Calculated properties

PdIn2 (I4/mmm), (010) surface, 3.7 Å film by optB88-vdW -> surface energy γ 0.7 J/m²